Computed values

Crystal & Case & Method & Remark & Result \\
\hline
hydroxylated MgO(111), 13.1 bridging OH/nm² & reaction O-H* + HfCl4 → O-HfCl3* + HCl (first ligand exchange), surface cell area 0.91 nm² & r2SCAN+rVV10 & - & length of the new Hf-O bond in the product 2.25 Å \\
cobalt-doped tetragonal Hf$_{0.5}$Zr$_{0.5}$O$_2$ (space group P42/nmc) with Co on 9.38% of its cation sites and compensating vacancies on 4.69% of its O sites & fully relaxed Zr$_{15}$Hf$_{14}$Co$_3$O$_{61}$ supercell, one special quasi-random structure & HSE06 on r2SCAN+rVV10 geometries & not checked against measurements & computed band gap (counting any defect levels) 4.46 eV \\